{"compound": "RhAl3S6 (rhodium aluminum sulfide)", "space_group": "R-3, No. 148", "method": "PBEsol", "V/N [Å^3/atom]": 17}
{"compound": "SrHgAs2O7", "space_group": "P-1, No. 2", "system": "S_{O} (site 3 of 7), S doping level: 7.14%", "method": "HSE06", "a-axis length [Å]": 6.014, "lattice parameter c [Å]": 7.857, "mean dopant–nearest-neighbour distance [Å]": 2.111, "volume change per atom [%]": 7.083}
{"compound": "Pt-Cu-Zn compound Pt2CuZn", "space_group": "R-3m, No. 166", "system": "(11-20) surface plane, 6.9 Å thick film", "method": "r2SCAN", "surface energy [J/m²]": 1.8}
{"compound": "Pd-Ag-Sn compound Pd4AgSn", "system": "thin film exposing the (100) face, film thickness ~8 Å, plane indexed on the ordered lattice, Au replacing the outermost Pd atoms", "method": "PBEsol", "E_vac − E_F [eV]": 5.1}